Calculated properties

| compound | symmetry | method | density of states within about 0.2 eV of the Fermi level [states/eV per atom] |
|---|---|---|---|
| monoclinic HfSnSe₄ | P2/m | LDA | 0.247 |